Relaxed structures from a DFT study of an O vacancy near the interface of HfO2/SiO2 on Si0.75Ge0.25(001) strained to Si

They can include metastable forms and reference structures, such as a clean host or a free molecule. Learned potentials proposed many of the starting structures, and made any amorphous part.

A periodic cell (Ge44H8Hf66O259Si200), relaxed in HSE06:
577
Lattice="10.8885 10.8885 0 -10.8885 10.8885 0 1.0626 -0.3853 38.1647" pbc="T T T"
O -8.05 13.634 0.1
O 2.839 13.636 0.1
O -2.577 8.12 0.153
Si -1.418 9.256 0.219
Si -6.851 14.733 0.239
Si 4.039 14.734 0.238
O -2.576 19.009 0.151
Si -1.417 20.146 0.216
Si 1.589 1.732 0.337
Si 1.991 7.049 0.301
Si -6.826 9.379 0.297
Si 4.062 9.378 0.295
Si 1.591 12.621 0.338
Si 1.993 17.939 0.299
Si -3.689 6.971 0.414
Si -3.687 17.861 0.413
Si -1.762 3.552 0.506
Si -3.402 12.675 0.509
Si 7.487 12.674 0.505
Si -1.762 14.44 0.508
Si 0.239 8.125 1.515
Si 0.24 19.014 1.514
Si 3.051 5.488 1.647
Ge -5.309 8.168 1.645
Ge 5.58 8.168 1.643
Ge -8.072 10.931 1.559
Ge 2.817 10.931 1.557
Si 8.498 10.921 1.647
Si -5.224 13.649 1.63
Si 5.666 13.648 1.627
Si 3.052 16.378 1.646
Ge -2.595 5.372 1.747
Si -2.391 10.921 1.65
Ge -2.595 16.262 1.747
Ge 0.054 2.74 1.772
Ge 0.056 13.629 1.773
Si -6.604 12.245 2.948
Si 4.286 12.245 2.946
Ge 1.539 4.198 3.006
Si -1.085 6.77 2.965
Si -9.383 9.51 2.982
Si 1.507 9.511 2.981
Ge -3.885 9.599 2.986
Ge 7.004 9.6 2.983
Ge 1.541 15.087 3.005
Si -1.084 17.66 2.963
Si -3.988 4.08 3.146
Si -6.568 6.787 3.115
Si 4.322 6.789 3.113
Si -3.987 14.97 3.147
Si -1.135 1.276 3.179
Si -1.134 12.165 3.181
Si -2.557 2.698 4.43
Si 0.182 5.489 4.446
Ge -2.496 8.137 4.352
Si -7.992 8.184 4.377
Si 2.899 8.185 4.375
Si -5.293 10.915 4.388
Si 5.597 10.915 4.385
Ge -7.971 13.605 4.362
Si -2.555 13.589 4.431
Ge 2.92 13.606 4.36
Si 0.183 16.379 4.444
Ge -2.495 19.027 4.351
Si -5.256 5.457 4.523
Si 5.633 5.46 4.524
Si -10.647 10.827 4.479
Si 0.245 10.828 4.479
Si 1.571 1.35 5.808
Si -1.174 4.078 5.785
Si 4.242 4.088 5.785
Si -3.862 6.812 5.827
Si 1.551 6.838 5.754
Si 7.027 6.816 5.828
Si -6.622 9.531 5.775
Si -1.16 9.5 5.775
Si 4.269 9.533 5.773
Si -3.927 12.243 5.755
Si 1.575 12.241 5.808
Si 6.96 12.241 5.756
Si -1.171 14.97 5.785
Si 4.243 14.975 5.788
Si 1.549 17.725 5.758
Si -1.163 20.389 5.777
Ge -2.549 10.872 7.135
Ge 8.336 10.871 7.139
Ge -5.292 13.592 7.147
Si 0.19 2.714 7.163
Si -2.5 5.451 7.178
Ge 2.886 5.462 7.161
Ge 0.166 8.13 7.173
Si -5.249 8.175 7.168
Si 5.642 8.181 7.169
Si -7.945 10.912 7.172
Si 2.949 10.914 7.172
Si 0.195 13.607 7.162
Ge 5.595 13.588 7.151
Si -2.496 16.346 7.178
Ge 2.886 16.349 7.164
Ge 0.163 19.019 7.177
Si -1.171 1.348 8.524
Ge -3.91 4.1 8.549
Si 1.522 4.088 8.547
Si -6.587 6.794 8.542
Si 4.301 6.8 8.537
Ge 1.55 9.552 8.544
Si -1.168 12.242 8.517
Ge -3.909 14.996 8.543
Si -1.182 6.779 8.597
Ge -9.341 9.548 8.551
Si -3.899 9.518 8.558
Si 6.986 9.522 8.569
Si -6.614 12.242 8.583
Si 4.275 12.241 8.593
Si 1.525 14.975 8.555
Si -1.186 17.673 8.607
Si 2.928 2.776 9.896
Si 5.611 5.457 9.945
Si -2.55 8.162 9.937
Ge 2.945 8.151 9.95
Si -5.218 10.897 9.929
Si 0.125 10.877 9.905
Si 5.667 10.897 9.948
Si 11.008 10.87 9.915
Ge -2.547 13.569 9.945
Si 2.929 13.66 9.91
Si 0.186 5.426 9.951
Ge -7.939 8.152 9.956
Si 8.334 8.169 9.954
Ge 8.337 13.559 9.955
Si 0.191 16.322 9.954
Si 5.606 16.333 9.951
Si 1.537 1.37 11.118
Si 1.53 12.26 11.132
Si -1.205 4.086 11.281
Si 4.29 4.099 11.348
Si -3.926 6.806 11.277
Si 1.542 6.787 11.323
Si 6.95 6.82 11.294
Si -6.527 9.536 11.283
Si -1.219 9.531 11.336
Si 4.346 9.532 11.291
Si -1.208 14.989 11.276
Si 1.549 17.676 11.335
Si 9.665 9.53 11.363
Si -3.909 12.213 11.388
Si 6.977 12.211 11.414
Si 4.289 14.975 11.37
Ge 0.154 2.625 12.532
Ge -7.946 10.972 12.498
Ge 2.919 10.953 12.513
Ge 0.145 13.532 12.532
Ge -2.59 5.44 12.682
Si 2.963 5.518 12.697
Ge -5.215 8.168 12.747
Si 0.174 8.163 12.661
Ge -2.579 16.352 12.684
Si 2.964 16.403 12.715
Si 0.189 19.055 12.681
Ge 5.642 8.171 12.774
Si -2.578 10.844 12.787
Si 8.301 10.841 12.824
Si -5.247 13.605 12.752
Si 5.633 13.59 12.791
Ge 1.561 4.038 13.855
Si -9.257 9.576 13.871
Si 1.588 9.567 13.883
Ge 1.541 14.937 13.877
Si -1.176 6.825 14.04
Si -1.156 12.197 14.041
Si -6.614 12.199 14.059
Si 4.246 12.168 14.082
Si 9.758 12.183 14.062
Si -3.933 14.982 14.145
Si -1.168 17.725 14.067
Si 4.182 6.898 14.214
Si 6.964 14.97 14.179
Si 4.232 17.785 14.193
Ge -3.86 9.493 14.343
Ge 6.983 9.502 14.383
Si 2.635 2.482 15.223
Si 0.03 5.204 15.17
Si 2.59 13.339 15.216
Si 0.002 16.081 15.214
Si 0.542 0.163 15.295
Si -2.165 2.962 15.314
Si -7.638 8.758 15.341
Si 0.475 11.041 15.292
Si -2.208 13.847 15.302
Si 5.82 5.743 15.445
Si 3.132 8.716 15.411
Si -5.838 10.403 15.378
Si 4.97 10.366 15.436
Si -5.051 5.751 15.475
Si -2.629 7.804 15.625
Si 8.236 7.807 15.633
O 1.554 1.369 15.73
O 1.505 12.23 15.732
O -1.072 4.114 15.753
O -1.104 14.977 15.77
O -3.824 6.735 15.932
O 7.051 6.722 15.884
H 0.812 5.817 16.262
H 0.766 16.68 16.328
O 3.078 3.278 16.565
O -2.73 13.08 16.646
O 3.038 14.135 16.555
O 0.164 10.227 16.687
O 8.251 13.09 16.681
O 0.306 21.124 16.702
O 2.263 8.553 16.845
H -5.6 10.835 16.785
H 5.227 10.821 16.833
O 2.48 19.534 16.817
O 5.126 5.373 16.872
O 5.085 16.267 16.876
O -1.91 8.074 17.08
O -1.989 18.918 17.124
Si 1.009 9.234 17.691
Si 1.283 20.244 17.672
O 6.498 14.427 17.999
Si 2.616 3.367 18.11
Si 7.927 13.683 18.149
Si 2.58 14.164 18.101
O -4.395 14.421 18.082
O 1.115 3.997 18.229
O -0.536 6.097 18.197
Si -3.009 13.592 18.152
O 1.086 14.821 18.249
O -0.815 16.781 18.177
Si -0.859 7.695 18.286
Si -5.554 15.523 18.281
Si 5.302 15.477 18.262
Si -1.083 18.366 18.36
O 0.34 19.129 18.364
O -1.653 3.687 18.563
O 2.596 12.646 18.642
O -1.645 14.346 18.631
O -8.214 12.777 18.729
O 3.852 4.187 18.789
Si -0.302 4.599 18.794
O -8.924 10.253 18.832
O 3.845 14.951 18.779
Si -0.363 15.352 18.813
O 1.693 10.13 18.884
O -3.381 12.365 19.108
O 7.593 12.494 19.167
O -4.978 5.515 19.442
O 5.952 5.577 19.444
Si 1.948 11.558 19.635
O -1.639 7.905 19.739
Si -8.828 11.637 19.671
O -1.853 18.626 19.791
O 0.554 1.254 20.034
O 0.496 12.18 20.033
O -4.244 10.087 20.123
O 6.67 10.142 20.118
O -0.135 4.733 20.381
Si -3.371 11.437 20.414
Si 7.556 11.485 20.416
O -0.16 15.586 20.386
O -1.789 11.125 20.677
O 9.128 11.131 20.655
Si -4.518 5.168 20.956
O 2.851 11.423 20.967
O -7.969 11.472 21.022
Si -4.505 16.092 20.962
Si -0.485 1.028 21.222
O -3.068 4.53 21.235
Si -0.52 11.928 21.237
O -3.066 15.435 21.246
Si -1.651 8.02 21.358
Hf -4.905 8.795 21.436
Hf 6.01 8.825 21.426
Si -1.681 18.881 21.385
O -4.53 6.65 21.635
O 5.276 15.034 21.605
O -5.616 15.074 21.595
O 6.382 6.677 21.658
O 3.238 5.783 21.826
O -3.858 12.127 21.781
O 7.064 12.148 21.794
O 3.253 16.655 21.821
O -0.521 19.84 21.777
O -0.552 8.983 21.889
Hf -1.17 4.47 21.971
O -6.746 8.237 22.031
O 4.172 8.243 22.013
Hf -1.18 15.361 21.992
O -0.842 2.416 22.055
O -3.04 8.546 22.129
O -0.877 13.308 22.08
O -1.574 6.579 22.158
O 7.856 8.571 22.181
O -1.566 17.472 22.237
O 2.85 3.166 22.327
Si 3.879 4.393 22.349
O 1.574 7.752 22.302
O 2.838 14.042 22.288
Si 3.877 15.258 22.342
O 1.555 18.591 22.319
O 0.185 0.288 22.498
Si 3.029 7.22 22.521
O 0.203 11.203 22.496
Si 3.018 18.08 22.529
O -5.46 10.252 22.73
O 5.446 10.257 22.726
Hf -7.762 11.937 22.932
Hf 3.102 11.946 22.863
O 0.391 4.822 23.302
Hf 0.728 9.267 23.327
O 0.389 15.7 23.315
Hf 0.707 20.13 23.293
Hf -3.304 6.639 23.444
O -8.285 9.965 23.441
O 2.633 9.991 23.438
Hf -3.316 17.537 23.483
Hf -4.315 11.745 23.676
Hf 6.574 11.754 23.672
O -6.006 12.828 23.729
O 4.855 12.801 23.71
O 1.588 1.838 23.886
O 1.601 12.728 23.891
O 3.837 4.622 24.003
O -4.414 5.019 23.972
O 3.835 15.481 23.998
O -4.418 15.911 23.984
Hf -0.449 1.556 24.111
O -2.031 4.884 24.076
Hf -0.445 12.449 24.121
O -2.035 15.759 24.108
O 3.357 7.239 24.195
O -5 7.612 24.18
O 5.886 7.619 24.216
O -2.483 12.868 24.168
O 8.411 12.885 24.161
O 3.358 18.099 24.199
Hf 1.845 3.848 24.333
Hf -6.438 9.197 24.278
Hf 4.458 9.219 24.295
Hf 1.843 14.734 24.347
O 0.583 7.84 24.83
O 0.577 18.726 24.825
Hf -0.461 6.045 24.88
O -2.162 7.443 24.914
O -0.227 10.628 24.9
O 10.642 10.622 24.892
Hf -0.467 16.933 24.889
O -2.16 18.336 24.942
O -4.672 10.162 25.049
O 6.232 10.17 25.049
Hf 5.043 5.93 25.149
Hf 5.046 16.811 25.137
O -7.181 11.229 25.229
Hf -3.393 14.502 25.173
Hf 7.501 14.51 25.166
O 3.725 11.21 25.269
O 0.113 3.08 25.415
O 0.117 13.96 25.426
O 1.376 5.496 25.612
O 1.373 16.381 25.619
O -4.321 12.573 25.68
O 6.563 12.587 25.663
Hf -6.356 13.082 25.865
Hf 4.525 13.074 25.852
O 2.712 3.02 26.048
O 2.711 13.908 26.062
O -5.305 14.904 26.086
O 5.584 14.906 26.079
Hf 2.163 7.324 26.176
O -7.176 8.78 26.178
O 3.716 8.775 26.193
Hf 2.162 18.21 26.171
O -4.193 6.28 26.477
O 6.699 6.274 26.491
O 3.754 6.029 26.667
O -2.273 9.771 26.664
O 8.614 9.772 26.681
O 3.759 16.917 26.661
O -1.109 6.003 26.751
O -1.104 16.889 26.764
Hf -2.585 7.585 26.921
Hf 8.303 7.583 26.942
Hf 10.533 10.436 26.946
Hf -4.055 10.649 26.906
Hf 6.832 10.649 26.912
O 1.462 0.78 27.015
O 1.291 9.127 27.04
Hf -0.355 10.43 26.956
O 1.465 11.664 27.03
O 1.284 20.014 27.032
O -2.902 3.762 27.062
Hf -7.866 10.474 27.068
Hf 3.029 10.473 27.088
O -2.904 14.643 27.068
O -0.955 1.464 27.199
O -0.956 12.345 27.204
Hf 0.938 2.718 27.314
Hf 0.94 13.6 27.328
O -6.197 11.793 27.506
O 4.701 11.81 27.517
O -4.375 8.832 27.718
O 6.508 8.832 27.72
Hf -4.378 4.927 28.044
Hf -4.377 15.809 28.055
O 1.943 6.902 28.229
O -0.908 7.938 28.166
O 1.949 17.794 28.224
O -0.912 18.821 28.182
O -3.627 12.03 28.336
O 7.265 12.039 28.33
O -0.501 3.923 28.354
O -0.504 14.804 28.361
O 2.243 3.784 28.478
Hf -2.016 13.388 28.539
Hf 8.875 13.395 28.535
O 2.24 14.677 28.485
O -5.979 14.572 28.624
O 4.908 14.585 28.624
Hf 3.384 16.358 28.65
Hf 3.38 5.467 28.651
O -2.864 6.183 28.692
O -2.864 17.063 28.705
Hf -0.934 5.865 28.897
Hf -0.932 16.747 28.907
O -5.669 6.406 28.998
O 5.217 6.4 29.004
O -8.114 9.719 29.033
O -0.266 10.329 29.03
O 10.623 10.329 29.024
Hf 0.832 8.511 29.141
O 2.773 9.713 29.053
Hf 0.833 19.399 29.134
Hf 5.595 12.782 29.348
Hf -5.293 12.771 29.358
O 0.916 1.871 29.516
Hf -5.115 8.339 29.546
Hf 5.77 8.336 29.549
O 0.92 12.758 29.521
O -3.592 14.353 29.567
O 7.296 14.359 29.561
O -5.481 10.489 29.806
O 5.412 10.486 29.802
O -7.158 12.398 30.054
O 3.735 12.402 30.056
O 0.169 6.937 30.268
O 0.18 17.822 30.269
Hf 2.354 2.969 30.359
O -1.624 12.757 30.427
O 9.263 12.759 30.421
Hf 2.357 13.859 30.364
O 2.894 5.103 30.533
O -3.508 8.213 30.535
O 7.381 8.212 30.532
O 2.902 15.993 30.534
Hf -7.275 10.368 30.68
Hf 3.626 10.373 30.689
Hf 0.003 11.372 30.745
Hf 10.89 11.373 30.737
O -1.349 4.644 30.911
O -1.347 15.534 30.916
O 0.885 9.355 31.049
O 0.897 20.245 31.041
O -6.469 8.485 31.055
O 4.426 8.486 31.063
O -5.036 13.382 31.402
O 5.853 13.387 31.399
Hf -2.962 14.125 31.557
Hf 7.925 14.126 31.553
O 1.945 0.843 31.755
O 1.062 3.683 31.82
O 1.947 11.73 31.758
O 1.064 14.575 31.821
Si -0.308 4.489 32.125
Si -3.176 8.405 32.101
Si 7.715 8.404 32.098
Si -0.306 15.38 32.13
O 3.508 3.384 32.219
O -3.815 4.92 32.243
O 3.508 14.272 32.223
O -3.816 15.806 32.243
Hf 0.267 7.86 32.306
Hf 0.273 18.751 32.301
O 2.397 7.211 32.417
O -1.72 7.84 32.362
O -1.01 10.987 32.439
O 9.878 10.985 32.431
O 2.399 18.101 32.417
O -1.715 18.732 32.355
O -3.422 9.949 32.48
O 7.467 9.948 32.477
Hf 2.514 5.183 32.613
Hf 2.518 16.074 32.613
Si -6.061 13.484 32.67
Si 4.83 13.484 32.669
O 0.351 5.806 32.771
O -3.076 12.592 32.793
O 7.813 12.591 32.788
O 0.353 16.697 32.774
O -4.382 7.588 32.915
O 6.512 7.585 32.915
O -7.677 9.837 32.856
O 3.213 9.836 32.861
O -6.64 12.003 33.032
O 4.251 12.001 33.027
O 4.734 5.95 33.101
Hf 4.055 7.948 33.124
Hf -6.831 7.951 33.12
Si -2.478 11.133 33.086
Si 8.411 11.133 33.081
Si -8.148 11.358 33.144
Si 2.742 11.358 33.147
O 4.732 16.838 33.099
O -1.115 3.578 33.234
Si -4.51 5.937 33.249
Si 6.381 5.937 33.25
O -1.113 14.467 33.237
O -5.466 14.192 34.012
O 5.425 14.191 34.011
O 0.292 8.706 34.1
O 0.294 19.596 34.097
O 1.916 0.778 34.458
O 1.918 11.666 34.461
O 2.441 5.193 34.573
O 2.444 16.082 34.573
O -3.705 5.837 34.663
O -2.627 10.946 34.707
O 8.264 10.946 34.703
O -3.702 16.724 34.663
Si -0.907 3.42 34.893
Si -0.906 14.308 34.896
O 3.418 7.599 34.979
O 3.421 18.489 34.976
O 0.618 2.872 35.238
O 0.62 13.761 35.24
O -1.264 4.893 35.436
O -1.629 7.447 35.412
O -2.092 13.372 35.427
O 8.795 13.373 35.425
O -1.262 15.781 35.438
O -1.626 18.335 35.409
O 3.482 2.517 35.493
Si -0.135 8.121 35.532
O 3.484 13.405 35.493
Si -5.783 13.664 35.538
Si 5.108 13.664 35.537
Si -0.133 19.011 35.528
Si 1.951 1.941 35.595
Si -2.406 6.045 35.626
Si 2.441 6.438 35.599
Si 1.953 12.831 35.596
Si -2.404 16.934 35.626
Si 2.444 17.329 35.596
Si -3.085 12.115 35.719
Si 7.804 12.114 35.716
O -4.695 12.442 35.661
O 6.194 12.44 35.659
O 0.936 6.966 35.88
O 0.939 17.858 35.877
O -0.081 9.183 36.789
O -5.454 14.646 36.8
O 5.436 14.645 36.798
O -0.08 20.073 36.786
O 1.862 1.238 37.049
O 1.863 12.127 37.05
O 2.838 5.859 37.068
O -3.027 5.973 37.122
O 2.841 16.75 37.066
O -3.026 16.863 37.121
O -2.783 11.653 37.226
O 8.108 11.651 37.222
H -5.113 9.57 37.256
H 5.773 9.567 37.252
H -0.211 3.605 37.351
H -0.211 14.492 37.353
O -6.877 7.899 37.988
O 4.01 7.897 37.989
